Calculated properties

- ordered W0.25Mo0.75O3 (Pm), -0.75% strain applied along the [100] axis: rVV10 theoretical energy band gap 1.3 eV
- PbSnSSe (Pmc21): r2SCAN+rVV10 theoretical energy band gap 0.8 eV
- ordered Ga0.5Al0.5As (R3m), -2.4% equibiaxial strain in (0001), other strain components zero: DFT (PBEsol) theoretical energy band gap 1.1 eV
- NbCu2LaBa2O8 (P4/mmm): r2SCAN meta-GGA theoretical energy band gap 0.0 eV